First-principles data

We ran r²SCAN+SOC on electrons as charge carriers in CaGaB3O7 [Cmme, No. 67] and found that its Seebeck coefficient at 300 K and a carrier concentration of 1e+18 cm⁻³ is -435 uV/K, its Seebeck coefficient at 300 K and a carrier concentration of 1e+19 cm⁻³ is -242 uV/K, its Seebeck coefficient at 300 K and a carrier concentration of 1e+20 cm⁻³ is -86 uV/K and its Seebeck coefficient at 300 K and a carrier concentration of 1e+21 cm⁻³ is -22 uV/K.
We ran r²SCAN+SOC on p-type carriers in perovskite NaMgH3 and found that its maximum PF/τ at 300 K is 13 ×10¹⁰ W/(m K² s), its maximum PF/τ at 600 K is 38 ×10¹⁰ W/(m K² s) and its maximum PF/τ at 900 K is 58 ×10¹⁰ W/(m K² s).
When AlB2-type BaGa2 is calculated with r2SCAN, the rms atomic displacement of barium per Cartesian direction at 298 K is 0.113 Å and the rms atomic displacement of gallium per Cartesian direction at 298 K is 0.108 Å.
When BaSnV2O8 [C2/m, No. 12] is calculated with r2SCAN, the band center of the strongest IR absorption is 751 cm^-1, the I_IR of the strongest band is 3257 km/mol, the total infrared intensity is 9920 km/mol and the frequency of the highest polar LO mode is 993 cm^-1.